| crystal | symmetry | case | experimental value | functional | result |
|---|---|---|---|---|---|
| beta-tin germanium | - | - | - | LDA | electronic DOS in a window of about ±0.2 eV centered on the Fermi energy 0.376 states/eV per atom; mean magnitude of the group velocity on the Fermi surface 13.88 10⁵ m/s; energy with respect to the hexagonal diamond structure 152.5 meV per atom |
| epsilon-HfH2 | I4/mmm | - | - | PBEsol | electronic DOS in a window of about ±0.2 eV centered on the Fermi energy 0.165 states/eV per atom; mean magnitude of the group velocity on the Fermi surface 5.111 10⁵ m/s; Voigt–Reuss–Hill shear modulus 36.19 GPa; VRH Young's modulus 100.8 GPa; second-order elastic constant C11 261.3 GPa; second-order elastic constant C12 110.4 GPa |
| TiAgAl2 | P4/mmm, no. 123 | - | - | r²SCAN | electronic DOS in a window of about ±0.2 eV centered on the Fermi energy 0.462 states/eV per atom; mean magnitude of the group velocity on the Fermi surface 4.872 10⁵ m/s; Voigt–Reuss–Hill shear modulus 66.51 GPa; VRH Young's modulus 168.2 GPa; second-order elastic constant C11 192.5 GPa; second-order elastic constant C12 80.14 GPa |
| rock-salt ScS | Fm-3m | +3% biaxial strain in the (111) plane | - | PBE | electronic DOS in a window of about ±0.2 eV centered on the Fermi energy 0.509 states/eV per atom; mean magnitude of the group velocity on the Fermi surface 7.273 10⁵ m/s; direction-averaged Drude plasma frequency 6.488 eV; ωp (basal plane) 6.457 eV; ħω_p,c 6.550 eV; ρ × λ (directional average) 9.009 10⁻¹⁶ Ω m² |
| rock-salt titanium mononitride | Fm-3m, no. 225 | - | plasma energy = 7 eV | PBEsol | electronic DOS in a window of about ±0.2 eV centered on the Fermi energy 0.401 states/eV per atom; mean magnitude of the group velocity on the Fermi surface 7.356 10⁵ m/s; direction-averaged Drude plasma frequency 7.913 eV; ρ × λ (directional average) 5.957 10⁻¹⁶ Ω m² |
| SnZn2O3 | I4/mmm | - | - | PBEsol | electronic DOS in a window of about ±0.2 eV centered on the Fermi energy 0.129 states/eV per atom |
| HfTiGe2Si2 | F222 | - | - | r²SCAN | electronic DOS in a window of about ±0.2 eV centered on the Fermi energy 0.319 states/eV per atom; Voigt–Reuss–Hill shear modulus 101.3 GPa; VRH Young's modulus 242.0 GPa; direction-averaged Drude plasma frequency 5.404 eV; ρ × λ (directional average) 12.99 10⁻¹⁶ Ω m²; Poisson's ratio νH in the Hill approximation 0.195 |
| HfC2 | P6/mmm, no. 191 | - | - | r²SCAN | electronic DOS in a window of about ±0.2 eV centered on the Fermi energy 0.257 states/eV per atom; mean magnitude of the group velocity on the Fermi surface 9.383 10⁵ m/s |
| TiMo | Cmme, no. 67 | - | - | PBE | electronic DOS in a window of about ±0.2 eV centered on the Fermi energy 1.428 states/eV per atom; mean magnitude of the group velocity on the Fermi surface 2.865 10⁵ m/s |
| α-zirconium | - | - | - | PBEsol | electronic DOS in a window of about ±0.2 eV centered on the Fermi energy 1.028 states/eV per atom; mean magnitude of the group velocity on the Fermi surface 3.238 10⁵ m/s; direction-averaged Drude plasma frequency 4.175 eV; ωp (basal plane) 3.982 eV; ħω_p,c 4.536 eV; ρ × λ (directional average) 12.40 10⁻¹⁶ Ω m² |
| Heusler TiRu2Al | Fm-3m, no. 225 | constrained to the WRu2Al lattice | - | r²SCAN | electronic DOS in a window of about ±0.2 eV centered on the Fermi energy 0.868 states/eV per atom; mean magnitude of the group velocity on the Fermi surface 3.379 10⁵ m/s; direction-averaged Drude plasma frequency 4.739 eV; ρ × λ (directional average) 8.540 10⁻¹⁶ Ω m² |
| HfWSi | P3m1 | - | - | revPBE | electronic DOS in a window of about ±0.2 eV centered on the Fermi energy 0.469 states/eV per atom; mean magnitude of the group velocity on the Fermi surface 3.507 10⁵ m/s |